First-principles data

PBEsol gives the (10-10) surface of NiAg in R-3m (4.7 Å thick) a density of states within about 0.2 eV of the Fermi level of 1.388 states/eV per atom.
PBEsol gives CoNiCu in P3m1 a density of states within about 0.2 eV of the Fermi level of 1.057 states/eV per atom, a mean Fermi velocity of 3.019 10⁵ m/s, a spin polarisation near the Fermi level of -67.35 % and a largest spin moment on one atom of 1.585 μB.
PBEsol predicts that the (010) surface of HfTiN2 in Pmmn (8.8 Å film) has a density of states within about 0.2 eV of the Fermi level of 0.435 states/eV per atom.
LDA predicts that a film, in (110) orientation, of VCoSi (thickness: approx. 12 Å, indexing: ordered cell, substitution: Ga for outermost Si) has a density of states within about 0.2 eV of the Fermi level of 0.633 states/eV per atom and a largest spin moment on one atom of 0.000 μB.